First-principles data

At the GGA-PBEsol level, MgCdSSe [P3m1] shows a unit-cell parameter a of 4.162 angstrom, a lattice parameter c of 6.757 angstrom, a ρ_calc of 4.058 g/cm³, a mean nearest-neighbour (NN) spacing of 2.522 angstrom and a mean nearest-neighbour (NN) distance of cadmium for a coordination number of 4 of 2.584 angstrom.
At the PBEsol+D3(BJ) level, a Bi2O2Te(101) slab [I4/mmm] (7.6 Å film) shows an electron affinity of 3.07 eV.